First-principles data

## hydroxylated bixbyite In2O3(111) surface with a bridging OH density of 3.4 nm⁻², reaction O-H* + O-ZnEt* → (O)2Zn* + C2H6 (later ligand exchange; following O-H* + ZnEt2 → O-ZnEt* + C2H6; the grafted Zn is bonded to one O and one OH of the surface), surface supercell of 1.78 nm²
transition-state theory on ωB97M-V//r2SCAN+rVV10 results
remark: r2SCAN+rVV10 missed its lab check on barriers; may be largely strain
log10 of the rate constant of crossing the barrier in s⁻¹ (100 °C): -10.0
log10 of the rate constant of crossing the barrier in s⁻¹ (200 °C): -5.3
log10 of the rate constant of crossing the barrier in s⁻¹ (300 °C): -2.2
log10 of the rate constant of crossing the barrier in s⁻¹ (400 °C): 0.0

## amorphous Si2N2O surface bearing 1.7 NH2 groups, 3.4 OH groups and 3.4 NH groups per square nanometer, etch step (*N)(*O)2Si(NH2) + HF(g) + H2O(g) → (*N)(*O)2SiF + H2O(g) + NH3(g) (HF replacing NH2, with H2O as the proton's relay), cleavage of the 1.71 Å bond of the Si initially coordinated by O at 1.63 and 1.64 Å and N at 1.71 and 1.72 Å, cell area 1.18 nm²
transition-state theory on r2SCAN+rVV10 results
remark: this method missed its lab check on barriers; its edge-sharing tetrahedra may be unusually reactive; one patch of a glass that a learned potential made; one site of one small amorphous model; the products lie above the transition state; the surface is metastable, as it has a lower form
log10 of the rate constant of crossing the barrier in s⁻¹ (from the adsorbed state, 25 °C): 0.2
log10 of the rate constant of crossing the barrier in s⁻¹ (from the adsorbed state, 250 °C): 5.0
log10 of the rate constant of crossing the barrier in s⁻¹ (from the adsorbed state, 600 °C): 7.5

## hydroxylated (101) face of α-cristobalite (SiO2) bearing 4.9 Q³ silanols per nm², etch step (*O)SiF3 + HF(g) + NH3(g) → *OH + NH3(g) + SiF4(g) (HF breaking the last Si-O back bond, with NH3 as the proton's relay), in-plane cell area of 1.63 nm²
transition-state theory on HSE06-D3(BJ)//r2SCAN+rVV10 results
remark: r2SCAN+rVV10 missed its lab check on barriers; a barrierless path may exist; a higher saddle may lie on the way; a lower path may exist; a proton is already shared or passed in the adsorbed state; the products lie above the transition state; the saddle covers only a later part of the step
log10 of the rate constant of crossing the barrier in s⁻¹ (from the adsorbed state, 25 °C): 2.2
log10 of the rate constant of crossing the barrier in s⁻¹ (from the adsorbed state, 250 °C): 7.2
log10 of the rate constant of crossing the barrier in s⁻¹ (from the adsorbed state, 600 °C): 9.9

## OH-covered wurtzite ZnO(0001) with 5.6 bridging OH groups per nm², reaction O-H* + Ta(NMe2)5 → O-Ta(NMe2)4* + HNMe2 (first ligand exchange), surface supercell of 1.08 nm²
transition-state theory on rev-vdW-DF2//r2SCAN+rVV10 results
remark: r2SCAN+rVV10 missed its lab check on barriers; the polar slab has an unscreened field; the products lie above the transition state
log10 of the rate constant of crossing the barrier in s⁻¹ (from the adsorbed state, 100 °C): 11.4
log10 of the rate constant of crossing the barrier in s⁻¹ (from the adsorbed state, 200 °C): 11.7
log10 of the rate constant of crossing the barrier in s⁻¹ (from the adsorbed state, 300 °C): 11.8
log10 of the rate constant of crossing the barrier in s⁻¹ (from the adsorbed state, 400 °C): 11.9

## β-Si3N4(0001) functionalized with 6.0 NH2 and 6.0 NH per square nanometer, reaction N-H* + SiMe2Cl2 → N-SiMe2Cl* + HCl (first ligand exchange), simulation cell of area 1.50 nm²
transition-state theory on HSE06-D3(BJ)//r2SCAN+rVV10 results
remark: r2SCAN+rVV10 missed its lab check on barriers
log10 of the rate constant of crossing the barrier in s⁻¹ (from the adsorbed state, 300 °C): 5.5
log10 of the rate constant of crossing the barrier in s⁻¹ (from the adsorbed state, 400 °C): 6.4

## (0001) surface of α-Al2O3, hydroxylated with 15.3 bridging OH per nm², reaction O-WF5* + H2O → O-WF4(OH)* + HF (co-reactant's ligand exchange; following O-H* + WF6 → O-WF5* + HF; the grafted W is bonded to one O of the surface), simulation cell of area 1.37 nm²
transition-state theory on r2SCAN+rVV10 results
remark: this method missed its lab check on barriers
log10 of the rate constant of crossing the barrier in s⁻¹ (from the adsorbed state, 300 °C): 3.3
log10 of the rate constant of crossing the barrier in s⁻¹ (from the adsorbed state, 400 °C): 4.4

## otherwise adsorbate-free AlN(10-10), reaction OH* + H* → O* + H2(g) (elimination from an adsorbed fragment; the group's H leaves with the other site's H, and its O atom bonds to that site) at two bonded surface atoms (Al-OH and N-H), simulation cell of area 1.23 nm²
transition-state theory on RPBE//r2SCAN+rVV10 results
remark: not checked against measurements; its electronic state is in doubt
log10 of the rate constant of crossing the barrier in s⁻¹ (1100 °C): -3.7
log10 of the rate constant of crossing the barrier in s⁻¹ (1350 °C): -1.2
log10 of the rate constant of crossing the barrier in s⁻¹ (1600 °C): 0.7

## (2×1)-reconstructed Ge(100) surface with each dimer atom capped by a single H, etch step (*Ge)2(*GeH)GeH + H2O(g) + H2O(g) → (*Ge)2GeH(OH) + *GeH2 + H2O(g) (H2O breaking the Ge-Ge dimer bond, with a second H2O as the proton's relay), in-plane cell area of 1.28 nm²
transition-state theory on HSE06-D3(BJ)//r2SCAN+rVV10 with a ωB97M-V cluster correction results
remark: r2SCAN+rVV10 missed its lab check on barriers
log10 of the rate constant of crossing the barrier in s⁻¹ (from the adsorbed state, 25 °C): -12.1
log10 of the rate constant of crossing the barrier in s⁻¹ (from the adsorbed state, 250 °C): -2.3
log10 of the rate constant of crossing the barrier in s⁻¹ (from the adsorbed state, 600 °C): 2.9

## otherwise H-covered Si(001)-(2×1) with SB steps (nonrebonded), reaction BH2* + H* → BH* + H2(g) (elimination from an adsorbed fragment; the group's H leaves with the other site's H) at two neighbouring atoms of a step's edge (Si-BH2 and Si-H), surface supercell of 4.73 nm²
transition-state theory on RPBE//r2SCAN+rVV10 results
remark: not checked against measurements; a spin crossing wasn't calculated
log10 of the rate constant of crossing the barrier in s⁻¹ (400 °C): -4.6
log10 of the rate constant of crossing the barrier in s⁻¹ (600 °C): -0.5
log10 of the rate constant of crossing the barrier in s⁻¹ (800 °C): 2.1
log10 of the rate constant of crossing the barrier in s⁻¹ (1000 °C): 3.8

## InF3(01-12) facet, ligand transfer F* + HI → I* + HF, which hands I to a top In atom (originally bonded to 6 F), cell area 1.17 nm²
transition-state theory on r2SCAN+rVV10 results
remark: this method missed its lab check on barriers
log10 of the rate constant of crossing the barrier in s⁻¹ (from the adsorbed state, 150 °C): 10.6
log10 of the rate constant of crossing the barrier in s⁻¹ (from the adsorbed state, 250 °C): 11.1
log10 of the rate constant of crossing the barrier in s⁻¹ (from the adsorbed state, 350 °C): 11.4

## otherwise clean Si0.5Ge0.5(001)-(2×1) strained to the Si lattice constant (−2.0%), reaction AlCl2* → AlCl* + Cl* (decomposition of an adsorbed fragment; the group's Cl moves to a surface Si atom that is two bonds from its site, and its Al atom bonds to a surface Si atom that is bonded to its site) at the two atoms of one dimer (Si-AlCl2 and Si-Cl), surface supercell of 2.36 nm²
transition-state theory on RPBE//r2SCAN+rVV10 results
remark: r2SCAN+rVV10 missed its lab check on barriers; one random arrangement of the alloy; the surface rearranged as it relaxed
log10 of the rate constant of crossing the barrier in s⁻¹ (400 °C): 11.6
log10 of the rate constant of crossing the barrier in s⁻¹ (600 °C): 11.6
log10 of the rate constant of crossing the barrier in s⁻¹ (800 °C): 11.6
log10 of the rate constant of crossing the barrier in s⁻¹ (1000 °C): 11.7

## otherwise clean GaAs(110), reaction H* + H* → H2(g) (recombinative desorption) at two bonded surface atoms (Ga-H and P-H), 1.35 nm² cell
transition-state theory on ωB97M-V//r2SCAN+rVV10 results
remark: r2SCAN+rVV10 missed its lab check on barriers; a higher saddle may lie on the way
log10 of the rate constant of crossing the barrier in s⁻¹ (400 °C): -0.9
log10 of the rate constant of crossing the barrier in s⁻¹ (550 °C): 1.7
log10 of the rate constant of crossing the barrier in s⁻¹ (700 °C): 3.5